First-principles data

LuSeF [P4/nmm] by HSE06 hybrid DFT -> theoretical minimum direct band gap 1.992 eV